Calculated properties

According to DFT-LDA, Li2N2O3S3 [C2, monoclinic] (+1% [100] uniaxial strain) has a strain-induced change in total energy of 0.259 meV atom⁻¹ and a uniaxial stress (+ tensile, − compressive) of 0.644 GPa.

According to DFT (PBEsol), CdO2Zn [P3m1, trigonal] (biaxially strained by -1.5% in the (0001) plane, cell otherwise fixed) has a strain-induced change in total energy of 5.123 meV atom⁻¹ and a ⟨σ∥⟩ (tension positive) of -3.747 GPa.

According to DFT (PBE), Ag2AsLi2Sb3Sn2 [Fmm2, orthorhombic] ((100) biaxial strain, ε = -2.4%) has a strain-induced change in total energy of 6.762 meV atom⁻¹ and a ⟨σ∥⟩ (tension positive) of -1.675 GPa.

At the PET-OMat-S (machine-learned potential) level, Fe3Ge6HfMn3 [P2, monoclinic] (+1% [100] uniaxial strain) shows a strain-induced change in total energy of 0.921 meV atom⁻¹ and a uniaxial stress (+ tensile, − compressive) of 2.158 GPa.

According to rigid-ion Morse (force field), hexagonal GeO2 (+1.5% [1-100] uniaxial strain) has a strain-induced change in total energy of 0.512 meV atom⁻¹ and a uniaxial stress (+ tensile, − compressive) of 0.677 GPa.

At the PET-OMat-S (machine-learned potential) level, PtNiGeSi [Pm] (-2% biaxial strain in the (010) plane) shows a strain-induced change in total energy of 6.325 meV atom⁻¹ and a ⟨σ∥⟩ (tension positive) of -3.487 GPa.

According to DFT (PBE), AuLiS [Fddd, orthorhombic] ((100) biaxial strain, ε = +2%) has a strain-induced change in total energy of 2.379 meV atom⁻¹ and a ⟨σ∥⟩ (tension positive) of 1.056 GPa.

According to SevenNet-0 (machine-learned potential), AlAs5Ga6P2 [R3m, rhombohedral] (-2% [0001] uniaxial strain) has a strain-induced change in total energy of 2.598 meV atom⁻¹ and a uniaxial stress (+ tensile, − compressive) of -1.805 GPa.

At the PET-OMAD-S (machine-learned potential) level, C4Mo3Ti [C2/m, monoclinic] ((001) biaxial strain, ε = -0.5%) shows a strain-induced change in total energy of 0.941 meV atom⁻¹ and a ⟨σ∥⟩ (tension positive) of -2.997 GPa.

At the DFT (PBEsol) level, GeO8Ti3 [R3m, rhombohedral] ((0001) biaxial strain, ε = +2.4%) shows a strain-induced change in total energy of 9.423 meV atom⁻¹ and a ⟨σ∥⟩ (tension positive) of 2.843 GPa.

According to PET-MAD-S 1.6 (machine-learned potential), AlO6Sr2Ta [P4/mmm, tetragonal] (biaxially strained by +2% in the (001) plane, cell otherwise fixed) has a strain-induced change in total energy of 12.53 meV atom⁻¹ and a ⟨σ∥⟩ (tension positive) of 7.945 GPa.

At the EAM (force field) level, Cu2TaZr [P4mm, tetragonal] (biaxially strained by +3% in the (001) plane, cell otherwise fixed) shows a strain-induced change in total energy of 23.15 meV atom⁻¹ and a ⟨σ∥⟩ (tension positive) of 7.661 GPa.

According to DFT (PBEsol), InN2Sc [P3m1, trigonal] ((0001) biaxial strain, ε = -1%) has a strain-induced change in total energy of 2.086 meV atom⁻¹ and a ⟨σ∥⟩ (tension positive) of -2.195 GPa.

According to EAM (force field), WMo2 [Fmmm] (+3% uniaxial strain along [001]) has a strain-induced change in total energy of 14.94 meV atom⁻¹ and a uniaxial stress (+ tensile, − compressive) of 10.17 GPa.

At the DFT (PBE) level, Hg2SeTe3Zn2 [Pm, monoclinic] ((001) biaxial strain, ε = +1%) shows a strain-induced change in total energy of 1.213 meV atom⁻¹ and a ⟨σ∥⟩ (tension positive) of 0.749 GPa.

According to PBE+D3(BJ), AsCu3S4 [Pmn21, orthorhombic] ((001) biaxial strain, ε = +0.5%) has a strain-induced change in total energy of 0.455 meV atom⁻¹ and a ⟨σ∥⟩ (tension positive) of 0.809 GPa.

According to Stillinger-Weber (force field), Cd6SSe2Te3 [Cm, monoclinic] (biaxially strained by -2.25% in the (001) plane, cell otherwise fixed) has a strain-induced change in total energy of 10.76 meV atom⁻¹ and a ⟨σ∥⟩ (tension positive) of -2.619 GPa.

According to GFN1-xTB (tight binding), MoS3SeW [P3m1, trigonal] ((0001) biaxial strain, ε = +1.5%) has a strain-induced change in total energy of 4.913 meV atom⁻¹ and a ⟨σ∥⟩ (tension positive) of 2.913 GPa.

At the PET-OMAD-S (machine-learned potential) level, Hf3N5Ti2 [R-3m, rhombohedral] (-1% [0001] uniaxial strain) shows a strain-induced change in total energy of 0.856 meV atom⁻¹ and a uniaxial stress (+ tensile, − compressive) of -2.630 GPa.

According to PET-OMAD-S (machine-learned potential), GaN2Sc [P4/mmm, tetragonal] (-0.8% [100] uniaxial strain) has a strain-induced change in total energy of 0.836 meV atom⁻¹ and a uniaxial stress (+ tensile, − compressive) of -3.308 GPa.

According to MACE-MPA-0 (machine-learned potential), Fe2Ni [C2/m, monoclinic] ((001) biaxial strain, ε = -1%) has a strain-induced change in total energy of 1.174 meV atom⁻¹ and a ⟨σ∥⟩ (tension positive) of -1.675 GPa.

According to DFT (PBEsol), Ta4Ru2C3N3 [P-62m] (+3% biaxial strain in the (10-10) plane) has a strain-induced change in total energy of 38.10 meV atom⁻¹ and a ⟨σ∥⟩ (tension positive) of 18.21 GPa.

According to PET-OMat-S (machine-learned potential), PtNi3Si4 [Pm] (-0.5% biaxial strain in the (001) plane) has a strain-induced change in total energy of 0.537 meV atom⁻¹ and a ⟨σ∥⟩ (tension positive) of -1.311 GPa.

According to PET-MAD-S 1.6 (machine-learned potential), AsAuK2 [Cmcm, orthorhombic] ((001) biaxial strain, ε = -1%) has a strain-induced change in total energy of 0.746 meV atom⁻¹ and a ⟨σ∥⟩ (tension positive) of -0.432 GPa.